Simulation summary

Crystal	Case	Method	Result
abstraction Al(C₂H₅)₃(g) + H(g) → Al(C₂H₄)(C₂H₅)₂(g) + H₂(g)	-	ωB97X-D3(BJ)	activation entropy at 298 K and 1 bar (from separated reactants, doublet path) -107.1 J/(mol K); zero-point contribution to the activation enthalpy (from separated reactants, doublet path) 0.9 kJ/mol
Ta(N(CH₃)₂)5 + N₂H₄ → Ta(N(CH₃)₂)4(NH₂NH) + HN(CH₃)₂ (gas phase)	-	ωB97X-D3(BJ)	activation entropy at 298 K and 1 bar (from separated reactants, singlet path) -193.8 J/(mol K); zero-point contribution to the activation enthalpy (from separated reactants, singlet path) -0.1 kJ/mol
gas-phase oxidative addition Mo(EtCp)2 + CH3OH → MoH(CH3O)(EtCp)2	-	ωB97X-D3(BJ)	activation entropy at 298 K and 1 bar (from separated reactants, triplet path) -173.0 J/(mol K); zero-point contribution to the activation enthalpy (from separated reactants, triplet path) -5.8 kJ/mol
the gas-phase protolysis Sn(CH3O)3Cl + CH3OH → Sn(CH3O)4 + HCl	-	ωB97X-D3(BJ)	activation entropy at 298 K and 1 bar (from separated reactants, singlet path) -163.8 J/(mol K); zero-point contribution to the activation enthalpy (from separated reactants, singlet path) -7.2 kJ/mol
the gas-phase protolysis Pt(CH3)(cod)I + HI → Pt(cod)I2 + CH4	cod: 1,5-cyclooctadiene	ωB97X-D3(BJ)	activation entropy at 298 K and 1 bar (from separated reactants, singlet path) -159.5 J/(mol K); zero-point contribution to the activation enthalpy (from separated reactants, singlet path) 1.9 kJ/mol
the gas-phase oxidative addition Ru(PF3)4 + HCl → RuHCl(PF3)4	-	ωB97X-D3(BJ)	activation entropy at 298 K and 1 bar (from separated reactants, singlet path) -148.8 J/(mol K); zero-point contribution to the activation enthalpy (from separated reactants, singlet path) -1.1 kJ/mol
gas-phase ligand-exchange reaction Rh(hfac)(CO)₂ + Al(CH₃)₂Cl → RhCl(CO)₂ + Al(hfac)(CH₃)₂	hfac: hexafluoroacetylacetonate	ωB97X-D3(BJ)	activation entropy at 298 K and 1 bar (from separated reactants, singlet path) -196.7 J/(mol K); zero-point contribution to the activation enthalpy (from separated reactants, singlet path) 3.0 kJ/mol
gas-phase ligand-exchange reaction MoF₆ + Ga(CH₃)₃ → Mo(CH₃)F₅ + Ga(CH₃)₂F	-	ωB97X-D3(BJ) (ωB97X-V for some structures)	activation entropy at 298 K and 1 bar (from separated reactants, singlet path) -180.7 J/(mol K); zero-point contribution to the activation enthalpy (from separated reactants, singlet path) 8.4 kJ/mol
gas-phase formation of BBr₂SiHCl₂ and HBr from BBr₃ and SiH₂Cl₂ by silylation	-	ωB97X-D3(BJ)	activation entropy at 298 K and 1 bar (from separated reactants, singlet path) -163.0 J/(mol K); zero-point contribution to the activation enthalpy (from separated reactants, singlet path) -5.1 kJ/mol
protonolysis channel of the gas-phase Ta(CH₃)₃Cl₂ + CH₃C(O)OH reaction leading to Ta(CH₃C(O)O)(CH₃)₃Cl + HCl	-	ωB97X-D3(BJ)	activation entropy at 298 K and 1 bar (from separated reactants, singlet path) -185.3 J/(mol K); zero-point contribution to the activation enthalpy (from separated reactants, singlet path) -6.9 kJ/mol
the gas-phase oxidative addition Pt(CH3)2(CO) + H2O → PtH(CH3)2(OH)(CO)	-	ωB97X-D3(BJ)	activation entropy at 298 K and 1 bar (from separated reactants, singlet path) -154.6 J/(mol K); zero-point contribution to the activation enthalpy (from separated reactants, singlet path) 0.6 kJ/mol